Simulation summary

We ran transition-state theory on ωB97M-V//r²SCAN+rVV10 on the reaction O-[C5H13O2Si]* + Hf(MeCp)2Me(OMe) → O-Hf(MeCp)2(OMe)* + [C5H13O2Si]Me (Hf(MeCp)2Me(OMe) = methoxo(methyl)bis(methylcyclopentadienyl)hafnium) at a full inhibitor layer of trimethoxy(propyl)silane (bound by Si(nPr)(OMe)3 + H* → SiC5H13O2* + CH4O; 2.8 per nm²), less one molecule per cell, on amorphous SiO2 film surface with an areal OH density of 4.1/nm² (1.45 nm² surface unit cell, gas-phase pressure of 10 Pa) (remark: not checked against measurements; a spectator ligand has slipped on or left its metal; an unconfirmed saddle; one patch of a glass that a learned potential made; the separated products may be too high; the slab has a lower form; with estimated vibrations) and found that its log10 of the net rate per site in s⁻¹ at 150 °C, for this reaction in the absence of competing ones is -20.6, its log10 of the net rate per site in s⁻¹ at 250 °C, for this reaction in the absence of competing ones is -17.2 and its log10 of the net rate per site in s⁻¹ at 350 °C, for this reaction in the absence of competing ones is -14.9. When the reaction [C5HF6O2]* + Mo(CO)6 → [C5HF6O2]Mo(CO)5* + CO at a full inhibitor layer of hexafluoroacetylacetone (enol) (bound by Hhfac + NH2* → C5HO2F6* + NH3; 1.7 per nm²) on a-Si3N4 surface bearing 4.3 NH2 groups and 4.3 NH groups per nm² (1.16 nm² surface unit cell, gas-phase pressure of 10 Pa) is calculated with transition-state theory on ωB97M-V//r²SCAN+rVV10 (remark: not checked against measurements; its edge-sharing tetrahedra may be unusually reactive; one patch of a glass that a learned potential made; the slab has a lower form; with estimated vibrations), the log10 of the net rate per site in s⁻¹ at 150 °C, for this reaction in the absence of competing ones is -14.7, the log10 of the net rate per site in s⁻¹ at 250 °C, for this reaction in the absence of competing ones is -11.9 and the log10 of the net rate per site in s⁻¹ at 350 °C, for this reaction in the absence of competing ones is -10.1. We ran transition-state theory on r²SCAN+rVV10 on the reaction [C6H17N2Si]* + TiCl4 → Cl* + [C6H17N2Si]TiCl3* at a full inhibitor layer of bis(dimethylamino)dimethylsilane (bound by SiMe2(NMe2)2 → SiC6H17N2* + ½ H2; 1.9 per nm²) on clean Ru(0001) (1.57 nm² surface unit cell, gas-phase pressure of 10 Pa) (remark: not checked against measurements; from a constrained structure, not a true saddle; the adsorbed precursor is ionized, so this holds only at about one per cell; the product can fall back, so it assumes a further step that takes 1 s; with estimated vibrations) and found that its log10 of the net rate per site in s⁻¹ at 150 °C, for this reaction in the absence of competing ones is -1.0, its log10 of the net rate per site in s⁻¹ at 250 °C, for this reaction in the absence of competing ones is -3.2 and its log10 of the net rate per site in s⁻¹ at 350 °C, for this reaction in the absence of competing ones is -4.7. When the reaction Mo(CO)6 → Mo(CO)5* + CO at a full inhibitor layer of ethanol (bound by EtOH + OH* → C2H5O* + H2O; 5.4 per nm²) on amorphous Al2O3 film surface with an areal OH density of 7.2/nm² (1.11 nm² surface unit cell, gas-phase pressure of 10 Pa) is calculated with transition-state theory on HSE06-D3(BJ)//r²SCAN+rVV10 (remark: not checked against measurements; a higher saddle may lie on the way; a surface atom is drawn up, over an unknown barrier; an unconfirmed saddle; one patch of a glass that a learned potential made; the slab has a lower form; with estimated vibrations), the log10 of the net rate per site in s⁻¹ at 150 °C, for this reaction in the absence of competing ones is -30.2, the log10 of the net rate per site in s⁻¹ at 250 °C, for this reaction in the absence of competing ones is -24.5 and the log10 of the net rate per site in s⁻¹ at 350 °C, for this reaction in the absence of competing ones is -20.6. We ran transition-state theory on r²SCAN+rVV10 on the reaction Zr(NMe2)4 → C8H23N4Zr* + H* (by C-H scission; Zr(NMe2)4 = tetrakis(dimethylamido)zirconium) at a full inhibitor layer of (dimethylamino)trimethylsilane (bound by SiMe3(NMe2) → SiC5H14N* + ½ H2; 2.0 per nm²) on bare W(110) (1.48 nm² cell, gas at 10 Pa) (remark: not checked against measurements; a product has no bond to the surface, and might desorb; an unconfirmed saddle; assumes that the H is carried off; the inhibitors move aside, over an unknown barrier; with estimated vibrations) and found that its log10 of the net rate per site in s⁻¹ at 150 °C, for this reaction in the absence of competing ones is -7.5, its log10 of the net rate per site in s⁻¹ at 250 °C, for this reaction in the absence of competing ones is -7.5 and its log10 of the net rate per site in s⁻¹ at 350 °C, for this reaction in the absence of competing ones is -7.5.